Simulation summary

Pt3NiAl4 intermetallic (R3), zinc at the nickel position (Zn_Ni), sublattice concentration 1/4
functional: GGA-PBE
density of states N(E) averaged over approximately EF ± 0.4 eV: 0.151 states/eV per atom

ordered Sn0.25Ge0.75 (P3m1), neutral missing tin atom (v_Sn), periodic cell with 36 atoms
functional: r²SCAN
density of states N(E) averaged over approximately EF ± 0.4 eV: 0.185 states/eV per atom

CoAl (P213), Si substituting for Al, 6.25% Si
functional: r²SCAN
density of states N(E) averaged over approximately EF ± 0.4 eV: 0.730 states/eV per atom

tungsten titanium germanide WTiGe2 (Pmm2), gallium at the germanium position (Ga_Ge) (next to 6 Ge, 2 Ti and 4 W), dopant: Ga, 25%
functional: r²SCAN
density of states N(E) averaged over approximately EF ± 0.4 eV: 0.452 states/eV per atom